First-principles data

| crystal | system | theory | remark | result |
|---|---|---|---|---|
| Zn(Me-amd) adsorbed on Ru(0001) | Me-amd: N,N'-dimethylacetamidinate | rev-vdW-DF2 | some starts fell apart, so it may be short-lived | q$_{ads}$ (Bader) -0.12 e; change in work function due to adsorption of one adsorbate per 1.02 nm² -1.54 eV; largest harmonic frequency of the adsorbed species 3077 cm⁻¹ |
| NH$_{2}$ adsorbed on Mo(110) with a precoverage of 1.7 C$_{6}$H$_{6}$ nm⁻² | slab cell with a surface area of 1.75 nm² | rev-vdW-DF2 | - | q$_{ads}$ (Bader) -0.53 e; work function shift upon adsorption -0.05 eV; largest harmonic frequency of the adsorbed species 3391 cm⁻¹ |